{"compound": "helium", "space_group": "Im-3m", "method": "rVV10", "remark": "doubtful: two programs disagree under rVV10", "electron band mass [m_e]": 1.80}
{"compound": "silver zirconium fluoride (Ag7Zr6F31)", "space_group": "R-3", "system": "+1% [11-20] uniaxial strain", "method": "DFT-PBEsol", "electron band mass [m_e]": 0.68}
{"compound": "C20H8I2Mn2O8S2", "space_group": "P-1", "method": "DFT (LDA)", "electron band mass [m_e]": 2.26}
{"compound": "Mg8SeTe7", "space_group": "Fmm2", "system": "+1.5% equibiaxial strain in (100), other strain components zero", "method": "DFT-PBEsol", "electron band mass [m_e]": 0.17}
{"compound": "strontium calcium magnesium hydride (SrCaMgH6)", "space_group": "P3m1", "method": "N12", "electron band mass [m_e]": 0.46}
{"compound": "C13H6S12", "space_group": "P-1", "system": "pressurized to 0.5 GPa", "method": "r2SCAN+D3(BJ)", "electron band mass [m_e]": 1.95}
{"compound": "TlPbI2Br", "space_group": "Pmmm", "system": "at 0.5 GPa", "method": "GLLB-SC", "electron band mass [m_e]": 0.62}
{"compound": "cadmium mercury zinc sulfide (Cd2Hg3ZnS6)", "space_group": "Cm", "method": "DFT-r2SCAN", "electron band mass [m_e]": 0.08}
{"compound": "zinc telluride", "system": "[110], [001] shear strain component = +3.38%", "method": "DFT-PBEsol", "electron band mass [m_e]": 0.08, "experimental value": "unstrained ZnTe (F-43m): electron mass = 0.12 m_e (average weighted mass)"}
{"compound": "ilmenite-type ZnSiO3", "space_group": "R-3", "system": "+1% biaxial strain in the (10-10) plane", "method": "DFT-PBEsol", "electron band mass [m_e]": 0.33}
{"compound": "BInPSb", "space_group": "P3m1", "method": "DFT-r2SCAN", "electron band mass [m_e]": 0.26}
{"compound": "C14H4Te12", "space_group": "P21", "method": "r2SCAN+D3(BJ)", "remark": "doubtful", "electron band mass [m_e]": 2.30}
{"compound": "Be2Sn2P3As", "space_group": "C2", "method": "DFT-HSE06", "electron band mass [m_e]": 0.33}
{"compound": "B3 beryllium telluride", "system": "under biaxial strain of +0.8% in the (111) plane", "method": "DFT-PBEsol", "electron band mass [m_e]": 0.35}
{"compound": "tetragonal potassium niobium oxide", "method": "DFT-HSE06", "remark": "doubtful", "electron band mass [m_e]": 0.43}
{"compound": "zirconium(IV) sulfide", "system": "2D form, fixed SnS2 cell", "method": "DFT-PBEsol", "electron band mass [m_e]": 0.47}
{"compound": "Mg3S2Se", "space_group": "R3m", "method": "DFT-PBEsol", "electron band mass [m_e]": 0.23}
{"compound": "CdPb4S3Se2", "space_group": "I4/mmm", "method": "DFT-PBEsol", "electron band mass [m_e]": 0.27}
{"compound": "BBe2F2KO3", "space_group": "R32", "method": "DFT-r2SCAN", "electron band mass [m_e]": 0.58}
{"compound": "GeOSe2Sr", "space_group": "P212121", "method": "DFT-HSE06", "electron band mass [m_e]": 0.31}
{"compound": "CdLi2STe", "space_group": "P3m1", "system": "under biaxial strain of +3% in the (0001) plane", "method": "DFT-r2SCAN", "electron band mass [m_e]": 0.18}
{"compound": "lutetium aluminum chloride (LuAlCl6)", "space_group": "C2", "method": "mTASK", "remark": "doubtful", "electron band mass [m_e]": 1.46}
{"compound": "cubic KCdF3", "space_group": "Pm-3m", "method": "DFT-r2SCAN", "electron band mass [m_e]": 0.47}
{"compound": "CH7F5N6O2S", "space_group": "P-1", "system": "pressurized to 2 GPa", "method": "rVV10", "electron band mass [m_e]": 3.35}
{"compound": "Cd2K2SSeTe", "space_group": "Cm", "system": "under biaxial strain of +1.5% in the (001) plane", "method": "DFT-r2SCAN", "electron band mass [m_e]": 0.23}
{"compound": "Cd6S5Se", "space_group": "R3m", "system": "pressurized to 0.5 GPa", "method": "DFT-PBEsol", "electron band mass [m_e]": 0.10}
{"compound": "MgPbSnTe3", "space_group": "P3m1", "method": "DFT-r2SCAN", "remark": "doubtful", "electron band mass [m_e]": 0.22}
{"compound": "AsCd2N3", "space_group": "Cmc21", "method": "DFT-r2SCAN", "electron band mass [m_e]": 0.13}
{"compound": "silver lanthanum gallium oxide (Ag3LaGa2O6)", "space_group": "C2/m", "system": "-1% [100] uniaxial strain", "method": "DFT-PBEsol", "electron band mass [m_e]": 0.40}
{"compound": "C16H11ClO", "space_group": "P1", "system": "under biaxial strain of -1% in the (001) plane", "method": "HSE06+D3(BJ)", "remark": "doubtful", "electron band mass [m_e]": 5.58}
{"compound": "platinum palladium sulfide (Pt5PdS12)", "space_group": "C2/m", "method": "r2SCAN+D3(BJ)", "electron band mass [m_e]": 0.33}
{"compound": "silver indium ditelluride", "space_group": "P21", "method": "DFT-r2SCAN", "electron band mass [m_e]": 0.05}